Calculated properties

* vacancy on the Si site near the interface of SiO2 on the polar faces of 4H-polytype SiC, model 4, within the 4H-SiC layer, 1.3 Å from its C-polar (000-1) face adjoining SiO2 at interface 2, site bonded to 4 C: HSE (remark: one site in one model; one charge is only metastable; the defect moves or rebonds away from this site; this method missed its lab check) transition level above valence band of amorphous SiO2 (-2/-3) 6.75 eV, transition level below conduction band of amorphous SiO2 (-2/-3) 0.72 eV